Calculated properties

Within rMGGAC, a (100) slab of AcHO₂ (P2₁, monoclinic) (17.0-Å-thick slab) is found to have a calculated minimum direct energy gap of 4.076 eV. Within rMS-RPBEl, the (110) surface of BaAg2SiSe2Te2 (Fmm2) (10.9 Å film) is found to have a calculated minimum direct energy gap of 1.508 eV. A (001) slab of cadmium diarsenide (P4₁2₁2, tetragonal) (20.6-Å-thick slab) was studied in DFT (LDA), where its calculated minimum direct energy gap equals 0.919 eV. Within HISS, a (11-20) slab of NaIrS₂ (P-3m1, trigonal) (7.3-Å-thick slab) is found to have a calculated minimum direct energy gap of 1.806 eV. A (001) film of RbNaMgO2 (about 9 Å thick (on the ordered crystal's own axes)) was studied in hybrid DFT (HSE06), where its calculated minimum direct energy gap equals 2.869 eV. The (010) surface of LiPoO2Br (P21/m) (4.1 Å film) was studied in HSEsol, where its calculated minimum direct energy gap equals 3.911 eV. A sheet of Bi₂Sb₄SeTe₈ (C2/m, monoclinic) (2-layer-thick film) was studied in HSE06+D3(BJ), where its calculated minimum direct energy gap equals 0.785 eV and its direction-averaged hole mass m_h (harmonic mean) equals 0.634 m₀. A sheet of CeH₂P₂O₆ (P-3m1, trigonal) (3-layer-thick film) was studied in HISS, where its calculated minimum direct energy gap equals 4.030 eV. Within rVV10, germanium diarsenide (Pbam, orthorhombic) is found to have a calculated minimum direct energy gap of 0.492 eV. When GeAs2 (Pbam) is measured, the band gap is 1.06 eV (orthorhombic GeAs2 type). A (001) film of ordered Cd₀.₅Hg₀.₅Te (roughly 12 angstroms thick, using the ordered phase's crystallographic axes, outermost tellurium atoms replaced by selenium) was studied in HSE12s, where its calculated minimum direct energy gap equals 1.349 eV. A (010) slab of In₃Al₂P₃Sb₂ (Cm, monoclinic) (4.2-Å-thick slab) was studied in hybrid DFT (HSE06), where its calculated minimum direct energy gap equals 2.449 eV. Re₂SSe₂Te (P-1, triclinic) was studied in HSE06+D3, where its calculated minimum direct energy gap equals 1.636 eV. Within DFT-PBEsol, a (11-20) slab of 3R-ScAgO₂ (4.8-Å-thick slab) is found to have a calculated minimum direct energy gap of 2.470 eV. dibarium trisilicate (P2₁/c, monoclinic) was studied in vdW-DF2, where its calculated minimum direct energy gap equals 4.460 eV. Within MGGAC, AgSnCl₃ (R-3, rhombohedral) is found to have a calculated minimum direct energy gap of 3.500 eV. A sheet of NiO2 (P63mc) (2 layers) was studied in DFT (LDA), where its calculated minimum direct energy gap equals 1.330 eV.